| formula | symmetry | case | method | remark | vertical emission energy if radiative (electron capture at charge +2) [eV] |
|---|---|---|---|---|---|
| monoclinic hafnium oxide | P21/c, No. 14 | hafnium-site vanadium, spin magnetic moments of 1 and 0 μB in charge states +2 and +1, respectively | DFT (r2SCAN) | the same atoms are lower as another defect; one charge would lose its carrier to a band; such energies were too low in their lab check | 3.86 |